{"compound": "the reaction SiHCl3* → SiHCl2* + Cl* on Si-terminated IrSi(011) (axes b < a < c) precovered with 3.8 PF3 per nm²", "system": "1.57 nm² cell", "method": "rev-vdW-DF2", "remark": "a lower path, on which other bonds change too, may exist", "Cl-Si distance in the transition state (breaking bond) [Å]": 2.36, "magnitude of the transition state's imaginary frequency (rigid slab) [cm-1]": 263, "net Bader charge on the adsorbate in the transition state [e]": -0.23, "zero-point correction to the forward barrier [eV]": -0.04}
{"compound": "reaction SiCl4* → SiCl3* + Cl* on Si-terminated NbSi2(10-12) precovered with 3.9 CH3O per nm²", "system": "1.53 nm² cell", "method": "rev-vdW-DF2", "Cl-Si distance in the transition state (breaking bond) [Å]": 2.11, "magnitude of the transition state's imaginary frequency (rigid slab) [cm-1]": 80, "net Bader charge on the adsorbate in the transition state [e]": -0.36, "zero-point correction to the forward barrier [eV]": -0.02}